A free-standing 2D crystal of HfSTe (biaxial strain ε_∥ = +2.4%) was studied in GGA-PBE, where its ionization potential (IP) equals 4.6 eV.
The (11-20) surface plane of 1H-CaAlSi (P-6m2) (d_slab = 8.4 Å) was studied in PBE+D3 (remark: doubtful: it includes the strain energy of another functional's geometry), where its surface energy σ equals 1.2 J m⁻².
Aluminum replacing zinc (Al_{Zn}) (site 2 of 2) in 4H-zinc sulfide (biaxial ε_∥ = +0.5% on (0001), 25% Al) was studied in PBE+U, where its computed widest band gap in the vicinity of the Fermi level equals 2.571 eV and its computed occupied-unoccupied gap equals 0.000 eV. When undoped ZnS (4H, P63mc) is measured, the band gap is 3.85 eV.
Al2PAs (R3m) was studied in PBE+D3(BJ) (remark: doubtful: it includes the strain energy of another functional's geometry), where its E_f equals -0.5 eV/atom.
Within GGA-PBEsol, the (10-10) surface of ZnTe (P6422) (13.5 Å film) is found to have a surface energy σ of 0.3 J m⁻². In experiments on ZnTe (F-43m), the surface energy is 0.56 J/m² ((110) face, fracture energy, fracture experiments).
Within AM05, the (11-20) surface plane of SnGe2Se3 (P3m1) (d_slab = 8.0 Å) is found to have an electron affinity of 3.9 eV.
Within PET-OMAD-S (machine-learned potential), pyrite copper disulfide is found to have an E_f of -0.2 eV/atom.
Within LDA, PdRuIrNiSi8 (P2/m) is found to have a density of states N(E) averaged over approximately E_F ± 0.4 eV of 0.289 states/eV per atom.
ScInGa4Al2N8 (I-4m2) was studied in GGA-PBE, where its D_calc equals 5.094 g/cc, its mean nearest-neighbor separation equals 1.961 angstrom, its cell length a equals 6.548 angstrom, its lattice parameter c equals 9.195 angstrom, its mean interatomic distance between indium and its 4 nearest neighbouring atoms equals 2.130 angstrom and its mean interatomic distance between scandium and its 4 nearest neighbouring atoms equals 2.079 angstrom.
CsRbSe (P4/nmm) was studied in HSE06@PBE, where its computed E_g^dir equals 2.729 eV.
Within HSE06, the (10-10) surface plane of 2H-silicon carbide (13.3 Å film with H-terminated surfaces) is found to have an electron affinity of 2.0 eV.
Within LDA, the (100) surface plane of Zr3Ga2 (P4/mbm) (d_slab = 10.9 Å) is found to have a work function φ of 4.0 eV.